compound & space group & method & refractive index at 589 nm (E ⊥ c) & refractive index along the c axis at 589 nm \\
\hline
tetragonal Cr1 Cu1 Fe1 O4 & P4₁22, no. 91 & r2SCAN+U shifted to the HSE06 gap & 2.24 & 2.12 \\